When the band of the antisymmetric deformation of SiH3 bonded to Si (2 modes per cell) at the reacting site after the step Si2H6(g) → Si2H5* + H* (at two bonded surface atoms (bare Si and bare Si)) on Si(110) slab with H atoms on the remaining surface sites (1.3 nm² cell) is calculated with r2SCAN+rVV10 (remark: the product may have lower forms), the intensity-weighted mean harmonic frequency is 943 1/cm and the harmonic vibrational frequency upon H-to-D isotopic substitution is 676 1/cm.
When the band of the torsion of OH bonded to Ge (the lower in wavenumber of 2 such; one mode per cell) at the reacting site after the step O-H* + SiMe3(NMe2) → O-SiMe3* + HNMe2 on OH/H-terminated Ge(100)-(2×1) (one of each per dimer, all OH on the same side of the dimer row) (1.3 nm² cell) is calculated with r2SCAN+rVV10 (remark: the product may have lower forms), the harm. freq. is 396 1/cm and the harmonic vibrational frequency upon H-to-D isotopic substitution is 292 1/cm.
When the band of the antisymmetric N-H stretch of hydrogen-bonded NH2 bonded to two Si (one mode per cell) at the reacting site after the step N-MoCl4* + NH3 → N-MoCl3(NH2)* + HCl (earlier: MoCl5 binds at N-H and loses Cl as HCl; one surface proton had also moved) on β-Si3N4(0001) (NH2: 6.0 nm⁻², NH: 6.0 nm⁻²) (1.5 nm² cell) is calculated with r2SCAN+rVV10 (remark: such values missed their lab check in r2SCAN+rVV10; the product may have lower forms), the harm. freq. is 2921 1/cm and the harmonic vibrational frequency upon H-to-D isotopic substitution is 2137 1/cm.
We ran PBEsol at r2SCAN's lattice on a vacancy of O next to interstitial H in α-Al2O3 (space group R-3c) (charge -1, C1 symmetry, local vibrational mode: the highest of 3, mainly a stretch of Al-H) (remark: rough, as the stretch pulls hard on its neighbours) and found that its harm. freq. is 2068 1/cm.
We ran r2SCAN on a pair made of lithium substituting for zinc and interstitial hydrogen (Li(Zn)–H(i)) in IGZO (space group P2/m, monoclinic) (Ga and Zn ordered in rows, charge 0, C1 symmetry, local vibrational mode: the 3rd highest of 3, a bend or wag of H across its bond to O) and found that its harm. freq. is 1046 1/cm, its harmonic frequency with the defect's H replaced by D is 776 1/cm and its harmonic LVM frequency with one ¹⁶O located 1.00 Å from the defect H replaced by ¹⁸O is 1044 1/cm.
When the band of the bend of OH bonded to Si (mixed with the Si-O stretch of OH bonded to Si; one mode per cell) at the reacting site before the step O-H* + HfCl4 → O-HfCl3* + HCl on dried amorphous SiO2 with strained, exposed Si sites and 1.4 free OH/nm² (1.5 nm² cell) is calculated with PBEsol (remark: such values missed their lab check in r2SCAN+rVV10; one small patch, and a learned potential made the glass), the harm. freq. is 832 1/cm.
We ran ωB97X-D3(BJ) on gaseous BFBr2⁺ (doublet, cation of: dibromofluoroborane) and found that its ω_harm (mode 1 of 6, numbered by increasing wavenumber) is 166 1/cm, its ω_harm (mode 2 of 6, numbered by increasing wavenumber) is 257 1/cm, its ω_harm (mode 3 of 6, numbered by increasing wavenumber) is 413 1/cm, its ω_harm (mode 4 of 6, numbered by increasing wavenumber) is 465 1/cm, its ω_harm (mode 5 of 6, numbered by increasing wavenumber) is 644 1/cm and its ω_harm (mode 6 of 6, numbered by increasing wavenumber) is 1517 1/cm.
We ran PBEsol at r2SCAN's lattice on interstitial hydrogen (H(i)) in wurtzite beryllia (charge -1, C3v symmetry, local vibrational mode: the 2nd highest of 2) and found that its harm. freq. is 1625 1/cm.